Computed values

At the SCAN level, a freestanding sheet of Hf4SnPtS12 shows an electron affinity (EA) of 4.97 eV.
At the RPBE level, a sheet of In2SeS (remark: doubtful) shows an electron affinity (EA) of 4.23 eV.
At the DFT (PBE) level, a freestanding sheet of CdBr2 shows an electron affinity (EA) of 4.06 eV.
At the RPBE level, a sheet of WMoS4 (+1.5% biaxial strain in its plane) shows an electron affinity (EA) of 4.18 eV.
At the DFT (LDA) level, a freestanding sheet of Cd2SSe (remark: doubtful) shows an electron affinity (EA) of 4.88 eV.
According to HSE06@PBE, a sheet of SnGeBi4Te8 (+3% uniaxial strain in its plane, at right angles to a shortest lattice vector, other dimensions held) has an electron affinity (EA) of 4.41 eV.
According to DFT (PBEsol), a freestanding sheet of InTe has an electron affinity (EA) of 3.81 eV.
At the DFT (PBE) level, a freestanding sheet of W2MoS6 (uniaxial ε = +1.2% along the shortest lattice translation) shows an electron affinity (EA) of 3.98 eV.
At the DFT (PBEsol) level, a freestanding sheet of WS2 (lattice fixed to that of WSe2) shows an electron affinity (EA) of 4.58 eV.
At the DFT (PBEsol) level, a freestanding sheet of SnPbTe2 (remark: doubtful) shows an electron affinity (EA) of 3.52 eV.
At the DFT (r2SCAN) level, a freestanding sheet of RbI shows an electron affinity (EA) of 1.16 eV.
According to DFT (r2SCAN), a freestanding sheet of GaTe (lattice fixed to that of GaSe) has an electron affinity (EA) of 3.47 eV.
According to DFT (PBEsol), a sheet of CdI2 (+2% biaxial strain in its plane) has an electron affinity (EA) of 3.89 eV.
At the BLYP level, a sheet of VReS4 (+1% biaxial strain in its plane) shows an electron affinity (EA) of 4.44 eV.
At the WC level, a freestanding sheet of NiClI (remark: doubtful) shows an electron affinity (EA) of 4.75 eV.
At the DFT (PBE) level, a sheet of BiSbSTe2 (remark: doubtful) shows an electron affinity (EA) of 5.04 eV.
According to hybrid DFT (HSE06), a sheet of ZrSSe (remark: doubtful) has an electron affinity (EA) of 4.89 eV.
According to hybrid DFT (HSE06), a freestanding sheet of ZrAsBr (biaxial in-plane strain ε = +1%) (remark: doubtful) has an electron affinity (EA) of 4.20 eV.
According to WC, a freestanding sheet of HfSn2S5Se (biaxial in-plane strain ε = -1.2%) (remark: doubtful) has an electron affinity (EA) of 5.55 eV.
According to AM05, a sheet of ScAsSe2Te (on the lattice of ScSbSe2Te) (remark: doubtful) has an electron affinity (EA) of 4.62 eV.
At the DFT (LDA) level, a freestanding sheet of InGaSe2 (uniaxial ε = +3.2% along the shortest lattice translation) (remark: doubtful) shows an electron affinity (EA) of 4.47 eV.
At the hybrid DFT (HSE06) level, a freestanding sheet of In2TeSe (biaxial in-plane strain ε = -1%) shows an electron affinity (EA) of 3.48 eV.
At the r2SCAN+rVV10 level, a freestanding sheet of BiSb3Se4Te2 (biaxial in-plane strain ε = +0.8%) shows an electron affinity (EA) of 4.87 eV.
According to DFT (PBE), a freestanding sheet of As2Te3 has an electron affinity (EA) of 4.22 eV.